| Crystal | Symmetry | Case | Theory | Result |
|---|---|---|---|---|
| HfTi2GeO8 | P2/m | N substituting for O (next to 1 Ge and 2 Ti), 1 in 16 | PBE | lattice constant a 4.652 Å; unit-cell edge length b 3.054 Å; lattice parameter c 9.337 Å; ⟨d⟩ from the doped site to its 3 NNs 2.019 Å; relative change in volume per atom 0.771 % |
| Co4HfMo | F-43m | neutral vacant Co site, periodic cell with 24 atoms | PBEsol | average outward breathing displacement of the defect's nearest neighbours -0.001 Å; max. displacement of host atoms 0.172 Å |